Computed values

BaPbCr2O8 (space group C2/m, no. 12); r2SCAN meta-GGA; Cr 3d PDOS per atom integrated over occupied states 3.9; normalized first moment of the occupied Cr 3d projected density of states about the VBM -3.84 eV; O 2p PDOS per atom integrated over occupied states 4.7; normalized first moment of the occupied O 2p projected density of states about the VBM -2.32 eV
Y2Ag3ZnAl4 (space group P-4m2); r2SCAN meta-GGA; real dielectric function ε_1(633 nm) -0.60; imaginary part of the dielectric constant at a wavelength of 633 nm 9.2
Y12Fe6Ge (space group Im-3); r2SCAN meta-GGA; electric field gradient V_zz at Y -6.95 ×10²¹ V/m²; asymmetry parameter η of the Y EFG tensor 0.34; electric field gradient V_zz at Fe -5.12 ×10²¹ V/m²; asymmetry parameter η of the Fe EFG tensor 0.29; electric field gradient V_zz at Ge 0.00 ×10²¹ V/m²
WFe5Al2 (space group I4/mmm, no. 139); r2SCAN meta-GGA; highest spin moment in any atom-centred sphere 2.86 Bohr magnetons
3R-MoSeS; r²SCAN+rVV10; modulus of rigidity 36.6 GPa; elastic modulus 89.6 GPa; Poisson's ratio σ 0.23; theoretical density 5.95 g/cm^3; K 39.2 GPa; universal elastic anisotropy (A_U) 4.8
MnIrSi (space group P-62m); r2SCAN meta-GGA; ε_2 at 3 eV excluding the intraband (Drude) term 15; ε_2 at 5 eV excluding the intraband (Drude) term 8.7
Pd5PtAl2 (space group Pbam, no. 55); r2SCAN meta-GGA; ⟨V_Bader⟩(Pd) 16.6 Å^3; ⟨V_Bader⟩(Pt) 19.9 Å^3; ⟨V_Bader⟩(Al) 6.8 Å^3
CsK2TcO4 (space group I-42m, no. 121); HSE06 hybrid DFT; calculated direct band gap 2.61 eV